LiCuS [P6<sub>3</sub>/mmc, #194] was studied in r2SCAN+rVV10 with independent particles and HSE06's gap, at long wavelengths, where its zero-frequency birefringence at the independent-particle level equals 0.317 and its n(0) (IPA) equals 2.57.
KBa<sub>2</sub>Se<sub>2</sub>Cl [P3m1, #156] was studied in vdW-DF-cx, where its formation energy equals -2.0 eV atom⁻¹.